First-principles data

| Compound | Space group | System | Theory | Remark | Result |
|---|---|---|---|---|---|
| La2Rh | R-3m | - | HSE | doubtful: it relaxed to a cell whose proportions differ from the given one's by over 8% | mean density of states in a window of roughly ±0.2 eV centred on EF 0.894 states/eV per atom; ⟨vF⟩ 3.743 10⁵ m/s |
| ordered Ti0.5Zr0.5SnAs | P4mm | - | r²SCAN | - | mean density of states in a window of roughly ±0.2 eV centred on EF 0.454 states/eV per atom |
| Mo2PtNi | Pmm2 | - | LDA | - | mean density of states in a window of roughly ±0.2 eV centred on EF 0.817 states/eV per atom; ⟨vF⟩ 3.326 10⁵ m/s |
| TiNbAl6 | Cmmm | - | WC | - | mean density of states in a window of roughly ±0.2 eV centred on EF 0.321 states/eV per atom |
| Sc3Te2Se | P-3m1 | - | AM05 | - | mean density of states in a window of roughly ±0.2 eV centred on EF 0.746 states/eV per atom |
| Pd7Cd | Fm-3m | +2.4% [110] uniaxial strain, lateral dimensions fixed | HISS | - | mean density of states in a window of roughly ±0.2 eV centred on EF 1.009 states/eV per atom; energy difference ΔE with respect to the unstrained lattice 5.655 meV/atom; uniaxial normal stress (compression negative) 4.710 GPa |
| Mg2NbPd3 | P4/mmm | +2% isotropic strain within the (100) plane | N12 | - | mean density of states in a window of roughly ±0.2 eV centred on EF 0.449 states/eV per atom; average of the two in-plane principal stresses (tension taken as positive) 4.440 GPa |
| SrZnInGa2 | Imm2 | - | WC | - | mean density of states in a window of roughly ±0.2 eV centred on EF 0.283 states/eV per atom |
| CaAuZn3 | I4mm | - | r2SCAN+D3(BJ)-ATM | - | mean density of states in a window of roughly ±0.2 eV centred on EF 0.435 states/eV per atom |
| Ti2CoSi | F-43m | - | PBEsol+SOC | - | mean density of states in a window of roughly ±0.2 eV centred on EF 0.362 states/eV per atom; largest local magnetic moment (spin contribution) 1.381 μ_B; largest orbital moment magnitude on any atom 0.003 μ_B |
| Ga4PBiSb2 | R3m | - | LDA | - | mean density of states in a window of roughly ±0.2 eV centred on EF 0.082 states/eV per atom |
| TaNi3 | Pm-3n | - | rev-vdW-DF2 | - | mean density of states in a window of roughly ±0.2 eV centred on EF 0.897 states/eV per atom |
| WPtCu | P4/nmm | - | HISS | - | mean density of states in a window of roughly ±0.2 eV centred on EF 0.305 states/eV per atom |
| SrRuCoAs2 | I-4m2 | - | r2SCAN+SOC | - | mean density of states in a window of roughly ±0.2 eV centred on EF 0.381 states/eV per atom |
| AgGaGe5 | P4/mmm | - | WC | - | mean density of states in a window of roughly ±0.2 eV centred on EF 0.395 states/eV per atom |
| La3SnO | Pm-3m | +1.6% biaxial strain in the (001) plane | OFR2 | - | mean density of states in a window of roughly ±0.2 eV centred on EF 0.985 states/eV per atom; energy difference ΔE with respect to the unstrained lattice 5.777 meV/atom; average of the two in-plane principal stresses (tension taken as positive) 2.244 GPa |